Calculated properties

formula, space group, theory, energy of mixing from CdZn2STe2 and CdZn2SSe2 in the C222 structure [meV/atom]
Cd2Zn4S2Te3Se, C2, r²SCAN, 8.911